Q: What does PBEsol on HSE06 geometries give for the W_In-V_In complex in c-indium oxide (charge +1, spin 1/2, on the In site with 6 O at a mean 2.18 Å and the In site with 6 O at a mean 2.19 Å, about C1 symmetry, nucleus: In with 6 O at 2.13 to 2.22 Å, 4.15 Å from the atom with the most spin) (remark: this charge is never the stable one; the isotropic part lacks core polarization)?
A: The Fermi contact hyperfine parameter a of ¹¹⁵In is -28.3 MHz and the anisotropic ¹¹⁵In hyperfine interaction constant b (A∥ = a + 2b) is 1.25 MHz.